DFT results

According to HSE06, the neutral Ca<sub>Al</sub> defect (site 1 of 5) in tetragonal Ca<sub>2</sub>AgAl<sub>7</sub> intermetallic [P4mm] (40-atom cell, from the pure elements) (remark: doubtful: it includes the strain energy of another functional's geometry) has an E<sub>form</sub> of 2.28 eV.

According to r2SCAN, the As<sub>O</sub> defect in cubic strontium titanium trioxide [Pm-3m] (1 in 24) (remark: doubtful: the cell's symmetry or starting geometry may have kept it from a lower structure) has a mean distance between the dopant and its 2 nearest neighbours of 2.283 Å and a relative change in volume per atom of 5.017 %.

At the PET-MAD-S 1.6+D3(BJ) (machine-learned potential) level, Zn substituting for Ga in GaAl3PAs3 [Pmm2] (1 in 4) shows a substitution energy E<sub>sub</sub> of 0.55 eV.

At the HSE06 level, the (110) face of monoclinic MgZnGa intermetallic [C2/m] (11.1 Å film) shows a calculated E<sub>g</sub> of 0.00 eV.

According to r2SCAN, tetragonal Ta<sub>3</sub>WMn<sub>2</sub> intermetallic [P4/mmm] has a V/N of 15.1 Å³ per atom.

According to r²SCAN+SOC, rock-salt CaO [Fm-3m] has a calculated E<sub>g</sub> of 4.17 eV. In the lab, it shows a band gap of 7.03 eV.

At the WC level, orthorhombic Ti<sub>2</sub>Au<sub>2</sub>AlIn intermetallic [Amm2] (remark: doubtful: it includes the strain energy of another functional's geometry) shows an enthalpy of mixing ΔH<sub>mix</sub> from the P63/mmc end members TiAuAl and TiAuIn of 22.32 meV per atom.

At the PBEsol level, tetragonal lutetium manganese ruthenium silicide (LuMnRuSi<sub>2</sub>) [I-4m2] shows a polycrystalline transverse sound velocity of 3.080 km/s and a Debye temperature Θ<sub>D</sub> from the average sound velocity of 411.2 K.

At the PBEsol+DMFT level, tetragonal Fe<sub>2</sub>RhAu intermetallic [I4/mmm] shows a largest paramagnetic-state d-shell local moment at long times of 2.555 μ_B and a maximum equal-time d-shell moment of 2.784 μ_B.

According to r²SCAN+D3(BJ)-ATM+SOC, a sheet of monoclinic hafnium tantalum tin selenide (HfTaSnSe<sub>6</sub>) [Cm] (1 layer) (remark: doubtful: it includes the strain energy of another functional's geometry) has an E<sub>form</sub> of -0.87 eV atom⁻¹.

According to MACE-MPA-0 (machine-learned potential), Hf3ZrCN2 [R3m] has an E<sub>form</sub> of -1.30 eV atom⁻¹.

At the HSE06 level, the (010) face of monoclinic lead cadmium tin telluride (PbCdSn<sub>2</sub>Te<sub>4</sub>) [C2/m] (6.6 Å film) (remark: doubtful: it includes the strain energy of another functional's geometry) shows a surface formation energy of 0.33 J/m².

At the DD-r²SCANH level, red lead (Pb<sub>3</sub>O<sub>4</sub>) shows a calculated largest gap near E<sub>F</sub> of 2.656 eV and a calculated E<sub>LUMO</sub> − E<sub>HOMO</sub> of 2.656 eV. When it is measured, the band gap is 2.14 eV (red lead).

According to r²SCAN+D3(BJ), a neutral Cu vacancy (site 3 of 3) in TiCu3O4 [P2/m] (32-atom cell) has a total spin moment per cell of 3 μ_B and a maximum atom-resolved spin moment of 0.737 μ_B.

At the r²SCAN+D3(BJ)-ATM level, tetragonal lithium iridium oxide (Li<sub>4</sub>IrO<sub>4</sub>) [I4/m] (remark: not the ground state; doubtful) shows a direction-averaged hole mass m<sub>h</sub> (harmonic mean) of 0.889 mₑ.

According to PBEsol, rhombohedral Cd<sub>4</sub>Zn<sub>3</sub>SeTe<sub>6</sub> [R3m] has a calculated largest gap near E<sub>F</sub> of 0.495 eV and a calculated E<sub>LUMO</sub> − E<sub>HOMO</sub> of 0.495 eV.